Simulation summary

At the G0W0@r²SCAN level, RbBaPS4 (Pnma) shows a calculated Eg^QP (G₀W₀) of 4.23 eV.

According to r²SCAN, the (10-10) surface of Pt9Ga3B4 (P-62c) has a work function φ of 5.01 eV.

According to r²SCAN, CeTiGe (P4/nmm) has a largest local moment of 1.10 Bohr magnetons, a saturation magnetic polarisation Js of 0.43 T, a magnitude of the spin polarisation of the Fermi-level density of states of 29 % and an E(lowest non-FM order) − E(FM) of 13 meV per magnetic atom.

According to r²SCAN, AgZn2GaO4(1 0 2) (I-42m) has a surface energy γ of 1.07 J/m^2.

According to r²SCAN, the (10-13) surface of Ta2MnFe3 (P63/mmc) has a surface energy γ of 2.81 J/m^2.

At the HSE06+D3 level, PdPS (P1) (no spin) shows a volume of 17.1 Å³ per atom.

According to r²SCAN, RhSi15C16(0 2 1) (Cm) (remark: may be polar) has a surface energy γ of 2.52 J/m^2.

According to r²SCAN, the (311) surface of CuAl2O4 (Fd-3m) has a surface energy γ of 1.67 J/m^2.